Simulation summary

## Ir2Al9 in P21/c, [001] axis strained by -3.6%, remaining dimensions unchanged
DFT-PBE results
average nearest-neighbour interatomic distance: 2.514 Å
minimum distance from Ir to its nearest neighbors: 2.442 Å
d_max from Ir to its first coordination shell: 2.592 Å

## brookite TiO2 in Pbca, +1% biaxial strain in the (001) plane
LAK results
CBM effective mass: 1.73 m_0
measured: unstrained TiO2 (anatase, I41/amd): electron mass = 1 m_e (single crystal)

## CuAu-type In0.5Ga0.5P
DFT-PBE results
second-order elastic constant C33: 104.6 GPa
second-order elastic constant C44: 50.15 GPa
Poisson's ratio νH in the Hill approximation: 0.255
empirically estimated Vickers hardness: 5.912 GPa
longitudinal sound speed in the polycrystalline material: 5.231 km/s
vt (polycrystal): 3.001 km/s

## Ta2CSi in R-3m
PET-OMAD-S (machine-learned potential) results
ΔHf: -0.48 eV per atom

## LaZn2 in P6/mmm, strained +0.75% in shear between [1-100] and [0001]
PBE+D3 results
theoretical energy band gap: 0.00 eV

## PbTiO3 in Pm-3m, on the lattice of PbHfO3
DFT-PBE results
average nearest-neighbour interatomic distance: 2.248 Å
average Ti-site bond length (6 nearest neighbors): 2.076 Å

## W2MoSi4Ge2 in C2, ε_biax = -1.2% in the (001) plane
DFT-PBE results
elastic strain energy: 4.885 meV atom⁻¹
mean in-plane stress σ∥ (positive = tensile): -4.621 GPa

## ordered Cd0.5Hg0.5S0.5Se0.5 in P3m1, ε_biax = -3% in the (0001) plane
B3LYP results
theoretical minimum vertical band gap: 0.992 eV

## B2 YMg in Pm-3m
PET-MAD-S 1.6 (machine-learned potential) results
remark: without LO-TO splitting
maximum zone-center phonon frequency (no LO-TO splitting): 228 cm⁻¹

## Ga2B2N3P in Amm2
PET-OMAD-S (machine-learned potential) results
lowest optical phonon frequency at Γ (imaginary shown as negative): -63.23 cm⁻¹

## ordered W0.5Mo0.5O3 in Amm2
HSE06@PBE results
theoretical minimum vertical band gap: 2.514 eV

## La2FeRh2Zn in Pnma
DFT-PBE results
lattice parameter along the a axis: 7.217 Å
cell parameter along the b axis: 4.222 Å
c-axis length: 16.19 Å

## V3GeSe8, isolated sheet, under an in-plane biaxial strain of +2.4%
PET-OMat-S (machine-learned potential) results
elastic strain energy: 8.378 meV atom⁻¹
average in-plane stress (tensile positive): 1.536 N/m

## NiCuAl3 in I4mm
PET-OMat-S (machine-learned potential) results
second-order elastic constant C11: 142.5 GPa
second-order elastic constant C12: 92.88 GPa
second-order elastic constant C13: 99.06 GPa
second-order elastic constant C33: 122.3 GPa
second-order elastic constant C44: -33.04 GPa

## Ga3B3N5As in P3m1
rev-vdW-DF2 results
density of electronic states g(E) within roughly 0.4 eV on either side of the Fermi level: 0.127 states/eV per atom

## rocksalt CdTe, at the lattice parameters of HgTe
DFT-r2SCAN results
density of electronic states g(E) within roughly 0.2 eV on either side of the Fermi level: 0.344 states/eV per atom
average band velocity magnitude at EF: 4.989 10⁵ m/s

## ZrCl4 in P2/c, under an applied pressure of 3 GPa
PBE+D3(BJ) results
theoretical minimum vertical band gap: 3.240 eV

## SrFe2ZrO6 in Imm2, +1% biaxial strain in the (001) plane, other dimensions held
MACE-MPA-0 (machine-learned potential) results
elastic strain energy: 2.180 meV atom⁻¹
mean in-plane stress σ∥ (positive = tensile): 2.859 GPa

## NaMgPt4 in P-6
PW91 results
remark: doubtful: it includes the strain energy of another functional's geometry
ΔHf: -0.33 eV per atom

## Ge2PBr, sheet, +2.4% biaxial strain in its plane
DFT (LDA) results
electron affinity χ: 5.00 eV

## SrMg2N2 in P4mm, -1.5% [100] uniaxial strain
WC results
theoretical energy band gap: 1.18 eV

## β-Si3N4 in P63/m, under an applied pressure of 15 GPa
DFT-PBEsol results
CBM effective mass: 0.49 m_0
measured: Si3N4 (amorphous): electron mass = 0.5 m_e (film, approximate value)

## Hg2WO4, isolated sheet
AM05 results
E_vac − E_VBM: 6.27 eV

## FeZnTe2 in P-4m2
WC results
largest atomic spin magnetic moment: 3.101 Bohr magnetons

## ScBAs2 in Cm, -1.5% biaxial strain in the (001) plane
DFT-PBE results
d_max from Sc to its first coordination shell: 3.395 Å

## CsCl-type LiAu in Pm-3m
DFT-PBEsol results
volume per atom: 14.3 Å3/atom

## Mn2AuIn in P4/mmm
MACE-MPA-0 (machine-learned potential) results
ΔHf: 0.08 eV per atom

## ScGaAs2O8 in P-4
DFT-PBEsol results
remark: doubtful
direction-averaged hole mass mh (harmonic mean): 6.282 m_0

## IrCo3Si4 in R3
DFT-PBE results
second-order elastic constant C44: 95.24 GPa
Poisson's ratio νH in the Hill approximation: 0.312
longitudinal sound speed in the polycrystalline material: 6.420 km/s
vt (polycrystal): 3.354 km/s
elastic Debye temperature θD: 493.0 K

## ordered Mg0.5Cd0.5Sn0.5Ge0.5O3 in R3, ε_biax = -1.5% in the (0001) plane
DFT-r2SCAN results
volume per atom: 10.8 Å3/atom

## NbMoN2 in Pmm2
DFT-PBEsol results
vt (polycrystal): 4.872 km/s
elastic Debye temperature θD: 741.7 K

## Hf2Ti2C3N in R3m
DFT (LDA) results
ΔHf: -1.27 eV per atom